Calculated properties

crystal, symmetry, functional, remark, electron band mass [m_0]
ScSbSe2Te, R3m, DFT (LDA), doubtful: the gap is so narrow that the bands may be inverted, 0.86